First-principles data

Calculations on Ge3C (P3m1, No. 156) with PBE yield a volume of 17.9 Å³/atom.
With PW91, we obtain for Li2TaNbSe6 (R3, No. 146) a volume of 22.5 Å³/atom.